compound & system & method & remark & mean Bader charge of added H bonded to 1 Si [e] & mean bonded H-Si interatomic distance, added H attached to 1 Si [Å] \\
\hline
monolayer H-terminated Si(111) (one H per top Si atom) after uptake of a further 10.4 H atoms per nm² & 1.15 nm² cell & r2SCAN+rVV10 & a rebuilt layer, which a real surface needn't reach & -0.67 & 1.491 \\